Computed values

compound & space group & case & theory & result \\
\hline
Ca2AsBr & R-3m & - & AMSET without the carriers' screening of phonons (r2SCAN's bands fitted to HSE06's, with spin-orbit coupling) & mobility of holes at 900 K by AMSET 1 cm²/(V s); peak power factor with holes at 900 K by AMSET 4.9 μW/(cm K²); Seebeck coefficient with 10¹⁹ holes per cm³ at 900 K by AMSET 539 μV/K; peak figure of merit with holes at 900 K for an assumed lattice 0.35; mobility of holes at 900 K by AMSET along the second-best axis 1 cm²/(V s); rate at which polar phonons scatter holes in the pure crystal at 900 K 807.3 per ps \\
scheelite HfGeO4 & - & - & AMSET without the carriers' screening of phonons (r2SCAN's bands fitted to HSE06's, with spin-orbit coupling) & mobility of holes at 900 K by AMSET 1 cm²/(V s); peak power factor with holes at 900 K by AMSET 4.8 μW/(cm K²); Seebeck coefficient with 10¹⁹ holes per cm³ at 900 K by AMSET 650 μV/K; peak figure of merit with holes at 900 K for an assumed lattice 0.41; mobility of holes at 900 K by AMSET along the second-best axis 1 cm²/(V s); rate at which polar phonons scatter holes in the pure crystal at 900 K 720.2 per ps \\
SnGe2O6 & P4_2/mnm & temperature: 900, bands: hse06, carriers: holes, doping: 19 & AMSET without the carriers' screening of phonons (r2SCAN's bands fitted to HSE06's, with spin-orbit coupling) & mobility of holes at 900 K by AMSET 1 cm²/(V s); mobility of holes at 900 K by AMSET along the second-best axis 2 cm²/(V s); share of polar phonons in the pure crystal's scattering of holes at 900 K 100 %; rate at which polar phonons scatter holes in the pure crystal at 900 K 696.1 per ps; mobility with 10¹⁹ holes per cm³ at 900 K by AMSET 1 cm²/(V s); conductivity with 10¹⁹ holes per cm³ at 900 K by AMSET 2 S/cm \\
MgZnTe2 & P-4m2 & - & AMSET without the carriers' screening of phonons (r2SCAN's bands fitted to HSE06's, with spin-orbit coupling) & mobility of holes at 900 K by AMSET 10 cm²/(V s); peak power factor with holes at 900 K by AMSET 13.8 μW/(cm K²); Seebeck coefficient with 10¹⁹ holes per cm³ at 900 K by AMSET 462 μV/K; peak figure of merit with holes at 900 K for an assumed lattice 0.76; mobility of holes at 900 K by AMSET along the second-best axis 11 cm²/(V s); rate at which polar phonons scatter holes in the pure crystal at 900 K 204.6 per ps \\
InSbS3 & Pnma & - & AMSET without the carriers' screening of phonons (r2SCAN's bands fitted to HSE06's, with spin-orbit coupling) & mobility of holes at 900 K by AMSET 1 cm²/(V s); peak power factor with holes at 900 K by AMSET 7.1 μW/(cm K²); Seebeck coefficient with 10¹⁹ holes per cm³ at 900 K by AMSET 586 μV/K; peak figure of merit with holes at 900 K for an assumed lattice 0.52; mobility of holes at 900 K by AMSET along the second-best axis 2 cm²/(V s); rate at which polar phonons scatter holes in the pure crystal at 900 K 678.6 per ps \\
Sc2GeI2 & R-3m & - & AMSET without the carriers' screening of phonons (r2SCAN's bands fitted to HSE06's, with spin-orbit coupling) & mobility of holes at 900 K by AMSET 16 cm²/(V s); peak power factor with holes at 900 K by AMSET 10.2 μW/(cm K²); Seebeck coefficient with 10¹⁹ holes per cm³ at 900 K by AMSET -65 μV/K; peak figure of merit with holes at 900 K for an assumed lattice 0.39; mobility of holes at 900 K by AMSET along the second-best axis 23 cm²/(V s); rate at which polar phonons scatter holes in the pure crystal at 900 K 150.5 per ps \\
Sr3SbBO3 & P6_3/mmc & - & AMSET without the carriers' screening of phonons (r2SCAN's bands fitted to HSE06's, with spin-orbit coupling) & mobility of holes at 900 K by AMSET 1 cm²/(V s); peak power factor with holes at 900 K by AMSET 3.3 μW/(cm K²); Seebeck coefficient with 10¹⁹ holes per cm³ at 900 K by AMSET 589 μV/K; peak figure of merit with holes at 900 K for an assumed lattice 0.27; mobility of holes at 900 K by AMSET along the second-best axis 1 cm²/(V s); rate at which polar phonons scatter holes in the pure crystal at 900 K 927.2 per ps \\
AgCd2GaTe4 & I-42m & - & AMSET without the carriers' screening of phonons (r2SCAN's bands fitted to HSE06's, with spin-orbit coupling) & mobility of holes at 900 K by AMSET 21 cm²/(V s); peak power factor with holes at 900 K by AMSET 16.0 μW/(cm K²); Seebeck coefficient with 10¹⁹ holes per cm³ at 900 K by AMSET 418 μV/K; peak figure of merit with holes at 900 K for an assumed lattice 0.89; mobility of holes at 900 K by AMSET along the second-best axis 21 cm²/(V s); rate at which polar phonons scatter holes in the pure crystal at 900 K 129.8 per ps \\